## monoclinic Mg2RuInGa2 (No. 12)
DFT-r2SCAN results
remark: doubtful: the cell and its end members may not have kept one structure
energy of mixing ΔE_mix (reference states: Mg2RuGa3 and Mg2RuIn3, both in space group R-3m): 22.54 meV per atom